Simulation summary

InB3N4 (space group P-43m); r²SCAN; volume: 8 Å³/atom
Na2TlPSe4 (space group I-42m); PBEsol; volume: 27 Å³/atom